First-principles data

Ga2AlN3 (space group Cmc21), uniaxially strained by +2.4% along [010]; PET-OMat-S+D3(BJ) (machine-learned potential); energy relative to the unstrained cell 5.963 meV/atom; uniaxial stress, positive in tension 7.149 GPa